Si2CGe (#122) (-2.25% biaxial (001) strain at constant perpendicular cell length) was studied in GFN1-xTB (tight binding), where its computed VBM–CBM gap equals 0.73 eV.
Li2Mg (Cmcm) was studied in hybrid DFT (HSE06), where its computed VBM–CBM gap equals 0.00 eV.